At the r²SCAN on HSE06 geometries level, a vacancy of Ti in tetragonal SrTiO3 (I4/mcm) (charge -1, spin 1/2, about C1 symmetry, nucleus: Sr with 12 O at 2.50 to 2.94 Å, 2.5 Å from the atom with the most spin) (remark: this charge is never the stable one; the state is in doubt; some of the distortion may be the host's own; the sign means little, as η is near 1) shows an electric quadrupole coupling constant of strontium-87 of -23.5 MHz.